Calculated properties

formula, space group, system, method, remark, result
interstitial O atom near the interface of a Si4O5N2 layer on Si(001), -, "2.3 Å into the Si from interface 1, bonded to 2 Si at charge 0", HSE06, one site in one model, "total spin magnetization in charge state 0 0.00 μB; closest-neighbor bond length of the O atom, to Si, charge state 0 1.627 Å; q_IAO(O), charge state 0 -0.90 e"
cubic Y2O3, Ia-3, "Ca on Y's site, charge 0, spin 1/2, on the Y site with 6 O at a mean 2.28 Å, about C1 symmetry, nucleus: O with 4 Y at 2.25 to 2.33 Å, 2.84 Å from the atom with the most spin", r2SCAN on HSE06 geometries, "a lower, rearranged state exists; the sign means little, as η is near 1", C_Q(¹⁷O) 1.05 MHz
bare wurtzite ZnO(10-10), -, "ordered monolayer of the alcohol C4H10O (R-OH → RO* + H*, R = butyl, H* on a surface anion), 3.98 molecules per nm², 2 per cell", optB88-vdW on rev-vdW-DF2 geometries, "this kind of calculation missed its lab check; such changes were mostly too negative; protons moved, so the layer isn't quite the equation's product", WF shift vs. uncoated substrate (flat-band vacuum-level step) -0.98 eV
dissociation of adsorbed CH3OH into adsorbed CH2OH and H on Mo(321) with 2.4 preadsorbed Cp ligands per nm², -, 1.67 nm² of surface per periodic cell, RPBE//rev-vdW-DF2, "the layer has a lower arrangement that the search missed; the reactant is unbound in this method, so this means little", E_a from the adsorbed reactant 1.15 eV
reaction Rh(C2H4)2(acac)* + H* → Rh(C2H4)2* + Hacac* on Rh(100), -, "Hacac: acetylacetone (enol), acac: acetylacetonate", harmonic transition-state theory on r2SCAN+rVV10//rev-vdW-DF2, "the same calculation in rev-vdW-DF2 missed its lab check on barriers; the saddle is only one stage's, and another may be higher; DFT didn't follow the whole path", "200 °C forward rate constant per site at unit coverages, log10(k/s⁻¹) -2.0; 300 °C forward rate constant per site at unit coverages, log10(k/s⁻¹) 0.8; 400 °C forward rate constant per site at unit coverages, log10(k/s⁻¹) 2.8; 300 °C reverse rate constant per site at unit coverages, log10(k/s⁻¹) -5.4"
cubic BN (F-43m) containing 1.3×10²¹ cm⁻³ substitutional Se on N sites (1.56% site fraction), -, "neutral dopants arranged periodically, fixed undoped r2SCAN cell, without spin-orbit interaction", r²SCAN, not checked against measurements, "E_F relative to the CB edge (undoped host, equal number of excess electrons, jellium countercharge) 0.481 eV"
reaction TaI5* + H* → TaI4* + HI* on Si-terminated TaSi2(10-12) precovered with 13.8 H per nm², -, 1.53 nm² of surface per periodic cell, optB88-vdW//rev-vdW-DF2, "the same calculation in rev-vdW-DF2 missed its lab check on clean surfaces' barriers; the surface itself rearranges; the layer rearranges into a higher form than its reference, and a lower one may exist; only an estimate, as no saddle converged", "E_TS − E_IS, with the reactants adsorbed separately as the initial state 1.95 eV"
Co(CO)3(NO)_ad on the CoSi(100) facet terminated by both Co and Si and already bearing CH3 at a surface density of 5.1 nm⁻², -, 1.17 nm² of surface per periodic cell, rev-vdW-DF2, "the surface itself rearranges; the layer rearranges into a higher form than its reference, and a lower one may exist; an adsorbed state may be short-lived", nearest surface Co distance from adsorbate O 1.99 Å; largest Co-C bond length inside the adsorbate 2.33 Å; largest C-O bond length inside the adsorbate 1.18 Å; Co–N bond length in the adsorbate 1.97 Å; N–O bond length in the adsorbate 1.58 Å
"Si2H6* → SiH3SiH2* + H* on I-precovered, Si-terminated tetragonal MoSi2(112) (5.6 I/nm²)", -, 1.24 nm² of surface per periodic cell, harmonic transition-state theory on RPBE//rev-vdW-DF2, "the barrier may be far too high, as the path may not begin at the reactant's lowest pose; the surface itself rearranges; the layer rearranges into a higher form than its reference, and a lower one may exist; the search may have missed a lower arrangement of the layer", "base-10 logarithm of the reaction probability per incident gas molecule at 300 °C, if not blocked by the layer -21.1"
hexagonal TaB2 (tantalum diboride), P6/mmm, "C_i migration, rate-limiting transition state for 3D diffusion, C adjacent to 3 B", r²SCAN, "the real crystal is probably full of vacancies, unlike this ideal one", partial charge on carbon from Bader analysis -2.02 e; carbon atomic volume V from Bader partitioning 8.9 Å³
beta-silicon nitride, -, "hafnium-oxygen pair (Hf_Si–O_N), charge 0, spin 1/2, on the N site with 3 Si at a mean 1.73 Å, about Cs symmetry, nucleus: Hf with 4 N at 1.99 to 2.61 Å and 1 O at 2.08 Å, part of the defect and with the most spin", DD-PBE0 on HSE06 geometries, this charge is never the stable one, spin density integrated over the atom's Voronoi cell 0.465 electrons
GaN (gallium nitride), -, "calcium-phosphorus pair (Ca_Ga–P_N), total magnetic moment 1 μB for q = 0 and 0 μB for q = -1", DD-r2SCAN, the pair isn't bound at some charges, acceptor ionization energy (0/-) 1.35 eV; (0/-) charge transition level below the CBM 2.34 eV
"N-doped amorphous Ga-Zn-O (one N_O, Ga:Zn = 1:1)", -, "O site, originally CN = 3 with r(O–Ga) = 1.86, 1.87 Å and r(O–Zn) = 1.93 Å", HSE06 (relaxed in HSE06), "a learned potential made the glass; not checked against measurements, and a related check on crystals missed; one site in one model", donor ionization energy (+/0) 2.09 eV; (0/-) charge transition level below the CBM 1.31 eV; (+/-) charge transition level above the VBM 1.47 eV; (+/0) charge transition level above the VBM 1.09 eV; acceptor ionization energy (0/-) 1.86 eV
zinc-blende GaP, F-43m, "S on P's site next to S on P's site, charge +1, spin 1/2, about C2v symmetry, nucleus: Ga with 2 P at 2.39 to 2.40 Å and 2 S at 2.53 Å, with the most spin", HSE06, this charge is never the stable one; the isotropic part lacks core polarization, A_iso(⁶⁹Ga) 3665 MHz; ⁶⁹Ga anisotropic hyperfine parameter b (A∥ = a + 2b) 34.9 MHz
ZnSe (zinc selenide), -, lead substitutional on zinc, r2SCAN with HSE06 band edges, such peaks were too low in GaN, peak photon energy emitted if electron capture by the +1 charge state is radiative 1.18 eV
"m-HfO2(001), aminated, with bridging NH2 and bridging OH densities of 3.8 and 3.8 per nm² respectively", -, "band of the bend of NH bonded to two Hf and Si (the higher in wavenumber of 2 such; one mode per cell) at the reacting site after the step N-H* + SiMe3(NMe2) → N-SiMe3* + HNMe2, cell covering 1.1 square nanometres", rev-vdW-DF2, such values missed their lab check in r2SCAN+rVV10; the product may have lower forms, ν̃_harm 1105 cm-1
reaction Ni(iPr-amd)2* → Ni(iPr-amd)* + iPr-amd* on Al-terminated Ni2Al3(10-11), -, "iPr-amd: N,N'-diisopropylacetamidinate", RPBE//rev-vdW-DF2, -, "E_a from the adsorbed reactant 0.47 eV; apparent activation barrier, referenced to the gas-phase reactant -1.61 eV"
"thermal ALD of IrAl on Al/Ir-terminated IrAl(110) from Ir(acac)3, then AlH3(N(CH3)3)", -, "doses: 10 Pa for 2 s then 100 Pa for 10 s, with 5 s purges, acac: acetylacetonate", a mean-field microkinetic model on optB88-vdW//rev-vdW-DF2 (worse than guessing on published processes), "this model missed its lab check; the model has no sink for the precursor's carbon, so any that stays limits growth; the cycles deposit an excess of the co-reactant's metal, with solid Al2O3 favoured; the co-reactant alone keeps depositing its own metal", "net GPC (Ir, 200 °C) 0.00 atoms/nm²"
adsorbed tungsten cluster of 2 atoms on clean IrO2(110), -, lowest-energy flat-lying configuration, r2SCAN+rVV10, the thin slab distorts, shortest W-W internuclear distance in the cluster 2.57 Å; minimum distance to surface O atoms 1.95 Å; total Bader charge of the cluster 3.02 e; Hirshfeld net spin population N↑ − N↓ of the cluster 0.0 μB; adhesion energy relative to the free cluster frozen in its supported geometry (positive = bound) 11.92 eV
clean (0001) surface of cobalt, -, "P atom (bonded to 3 H, and to 2 Co of the surface) of intact adsorbed PH3, adsorbate coverage of 1.19 per nm²", r2SCAN+rVV10, "at best metastable, as a reacted form is lower", shortest P–H bond length 1.42 Å; maximum P–H bond length 1.64 Å; length of the shortest bond from phosphorus to surface cobalt 2.17 Å; distance from P to the farthest surface Co atom bonded to it 2.20 Å; vertical distance above the highest heavy atom of the adsorbate-free surface 1.9 Å
"electron-induced cleavage of a free Co(CF3)(CO)3 molecule into neutral Co(CO)3, the CF3⁺ fragment ion and 2 outgoing electrons", -, -, B2GP-PLYP-D3(BJ)//ωB97X-D3(BJ), not checked against measurements; the double hybrid and the other functionals disagree; a ground state's spin is unsure; spin-contaminated, 0 K thermochemical threshold energy 12.00 eV
alpha-quartz germanium dioxide, -, "aluminum-vacancy pair (Al_Ge–V_O), charge 0, spin 1/2, about C1 symmetry, nucleus: O with 2 Ge at 1.74 to 1.78 Å, 1.78 Å from the atom with the most spin", DD-PBE0 on HSE06 geometries, -, a_iso(¹⁷O) -31.0 MHz; anisotropic part b of the ¹⁷O hyperfine interaction (A∥ = a_iso + 2b) -21.8 MHz; spin density integrated over the atom's Voronoi cell 0.120 electrons
second transition state in the aqueous cleavage of the B-O bond of B(OH)2-OSi(OH)3 (a cluster model of borosilicate glass) by H3PO4, -, "no further explicit waters, etchant at 1 mol/L, associative path; at this point: B-O breaks", B3LYP-D4/C-PCM, -, d(B–O) for the bond to the leaving group 1.793 Å; unsigned wavenumber of the imaginary mode 90 cm-1
amorphous Ga-Zn-O with Ga:Zn = 2:1, -, "O atom (bonded to 3 Ga; 2.87 Å from the defect) at an O vacancy holding one H (charge +1; as H on metal; the missing O was bonded to 3 Ga; nearest metals Ga at 1.8 Å, Ga at 1.9 Å, Ga at 2.8 Å, Ga at 3.5 Å and Ga at 3.7 Å)", LAK on r2SCAN geometries, such values missed their lab check; a learned potential made the glass; includes a lasting rearrangement of the glass, ¹⁷O C_Q 6.28 MHz